Computed values

We ran r2SCAN+rVV10 on Ca4In2N [I41/amd, no. 141] and found that its flat-surface solar absorptance is 55 %, its plasmonic quality factor −ε_1/ε_2 at 633 nm is 0.00, its R(633 nm) is 50 %, its light transmittance τ_v of a layer of thickness 10 nm under daylight illumination is 30 %, its polarization contrast in reflectance at 633 nm is 5 points and its median-to-maximum ratio of the plasma frequencies along the three principal axes is 1.
We ran r²SCAN on RaGaSiH [P63mc, no. 186] and found that its magnetic moment is 0.00 μB/atom.
We ran PBE on NbPt3 [I4/mmm, no. 139] and found that its E_form is -0.66 eV/atom.
When CdZnAs4 [F222, no. 22] is calculated with DD-RSH-CAM with spin-orbit coupling, the computed band-gap energy is 1.12 eV.
We ran r2SCAN+rVV10, averaged at 300 K on RbMn2AuAs2 [I4/mmm] and found that its average hole effective mass is 0.55 m₀.
We ran HSE06 on potassium tellurite (K2TeO3) [P-3, no. 147] and found that its computed band-gap energy is 4.74 eV.
We ran PBEsol, Reuss's bound at 300 K on Ta2CrB2 [P4/mbm, no. 127] and found that its B_R (300 K, PBEsol) is 289 GPa.
When RuOsGe2Si [Pbcn] is calculated with r2SCAN+rVV10, the average volume per atom is 14.7 Å3/atom.
When HgUO3 [Pm-3m] is calculated with r2SCAN+D4, the E_form is -2.43 eV/atom.
We ran r2SCAN+rVV10 with independent particles and G0W0's gap, where absorption reaches 1 per μm on NaNbTe2 [R3m, no. 160] (remark: by direct transitions alone, 0.37 eV above the indirect gap) and found that its threshold energy hν for an absorption coefficient of 1 per micron is 1.16 eV.
When CsCuC2 [P42/mmc, no. 131] is calculated with HSE06, the computed E_g^dir is 2.75 eV.
We ran r2SCAN+rVV10 on W2O3Br4 [C2/m] and found that its average volume per atom is 21.9 Å3/atom.